formula, space group, case, theory, remark, result
Ce₂AsSe, P4/mmm, -, r2SCAN+rVV10, -, density 6.54 g/cm³; cohesive energy 5.58 eV/atom; states at Fermi level 0.521 per eV per atom
GeSi31, I-43m, -, DFT (r2SCAN), -, formation energy 0.0 eV per atom
KTlO₂, R3̄m, -, DFT (r2SCAN), -, formation energy -1.2 eV per atom
zinc-blende GaBi, F-43m, -, DFT (r2SCAN), -, theoretical band gap 0.0 eV
CeOs₂B₂, Fddd, -, r2SCAN+rVV10, the magnetic order is undecided, net magnetic moment 0.1 μB per atom
Mg₂₆CoO₂₇, Fm3̄m, -, hybrid DFT (HSE06), -, theoretical band gap 4.3 eV
Sc2Au2Sn, P4/mbm, (201) surface, DFT (r2SCAN), -, surface energy 1.1 J/m²
CuMg26O27, I4/mmm, "(110) surface, another cut", DFT (r2SCAN), -, surface energy 1.1 J/m²
Zr₂ON₂, C2/m, -, DFT (r2SCAN), -, density 6.18 g/cm³; energy above competing phases 59 meV/atom; cohesive energy 7.09 eV/atom
LiIrIn₂, Fm3̄m, -, DFT (r2SCAN), -, density 10.47 g/cm³; energy above competing phases -18 meV/atom; cohesive energy 3.78 eV/atom; states at Fermi level 0.35 per eV per atom
Na₇Lu₈CuS₁₆, Cm, element: Cu, "r2SCAN, harmonic", -, "lowest optical phonon at Γ (negative if imaginary) by r2SCAN 40 cm⁻¹; highest phonon at Γ without the LO shift by r2SCAN 317 cm⁻¹; lowest phonon among the waves that double the cell (negative if imaginary) by r2SCAN 27 cm⁻¹; most imaginary phonon (negative, or 0 if there is none) by r2SCAN 0 cm⁻¹; top of the phonon spectrum by r2SCAN 321 cm⁻¹; mean phonon frequency by r2SCAN 183 cm⁻¹"
Zn16PoS15, I-43m, (211) surface, DFT (r2SCAN), may be polar, surface energy 0.8 J/m²
LaRhSn2, Cmcm, (131) surface, r2SCAN+rVV10, -, work function 4.0 eV
Ba₂CuO₂Br, R3̄m, -, r2SCAN+rVV10, -, formation energy -2.3 eV per atom
YGaBr, P3̄m1, -, r2SCAN+rVV10, -, density 5.14 g/cm³; energy above competing phases -45 meV/atom; cohesive energy 4.38 eV/atom; states at Fermi level 0.18 per eV per atom
Sr₂AgO₂Br, R3̄m, -, r2SCAN+rVV10, -, formation energy -2.2 eV per atom